First-principles data

| crystal | space group | case | theory | average surface stress (f_xx + f_yy)/2 (positive in tension) [N/m] |
|---|---|---|---|---|
| RuRhZnSn | F-43m | (110) surface, ending in RuRhZnSn over RuRhZnSn | r2SCAN meta-GGA | 3.1 |